DFT results

At the transition-state theory on r²SCAN+rVV10 level, the reaction O-MoOCl3* + H2O → O-MoOCl2(OH)* + HCl (co-reactant's ligand exchange; following O-H* + MoOCl4 → O-MoOCl3* + HCl; the grafted Mo is bonded to one O of the surface) on low-cristobalite SiO₂(101) with 4.9 single silanol groups per square nanometre (1.63 nm² cell) (remark: this method missed its lab check on barriers; the products lie above the transition state) shows a log10 of the rate in s⁻¹ per unoccupied site for gas-phase reactant at 1 Torr crossing the barrier at 300 °C of 4.8, a log10 of the rate in s⁻¹ per unoccupied site for gas-phase reactant at 1 Torr crossing the barrier at 400 °C of 4.2, a log10 of the rate constant in s⁻¹ from the adsorbed state at 100 °C of 6.0, a log10 of the rate constant in s⁻¹ from the adsorbed state at 200 °C of 7.2, a log10 of the rate constant in s⁻¹ from the adsorbed state at 300 °C of 8.1 and a log10 of the rate constant in s⁻¹ from the adsorbed state at 400 °C of 8.6. According to transition-state theory on RPBE//r²SCAN+rVV10, the etch step (*Si)2(*SiH)SiBr + H2O(g) → (*Si)2SiBr(OH) + *SiH2 (H2O breaking the Si-Si dimer bond) on Si(100)-(2×1), with one H on each dimer atom (1.18 nm² cell) (remark: r2SCAN+rVV10 missed its lab check on barriers) has a log10 of the forward rate per vacant site (s⁻¹) from the gas at a reactant partial pressure of 1 Torr and 25 °C of -27.8, a log10 of the forward rate per vacant site (s⁻¹) from the gas at a reactant partial pressure of 1 Torr and 250 °C of -14.9 and a log10 of the forward rate per vacant site (s⁻¹) from the gas at a reactant partial pressure of 1 Torr and 600 °C of -7.9. At the transition-state theory on HSE06-D3(BJ)//r²SCAN+rVV10 level, the reaction H(g) + Cl* → HCl(g) (abstraction by a radical) at a surface Si atom on strained Si₀.₅Ge₀.₅(001)-(2×1):Cl, lattice-matched in plane to Si (strain −2.0%) (2.36 nm² cell) (remark: r2SCAN+rVV10 missed its lab check on barriers; one random arrangement of the alloy) shows a log10 of the rate in s⁻¹ per unoccupied site for gas-phase reactant at 1 Torr crossing the barrier at 400 °C of 3.3, a log10 of the rate in s⁻¹ per unoccupied site for gas-phase reactant at 1 Torr crossing the barrier at 600 °C of 4.0, a log10 of the rate in s⁻¹ per unoccupied site for gas-phase reactant at 1 Torr crossing the barrier at 800 °C of 4.4 and a log10 of the rate in s⁻¹ per unoccupied site for gas-phase reactant at 1 Torr crossing the barrier at 1000 °C of 4.7.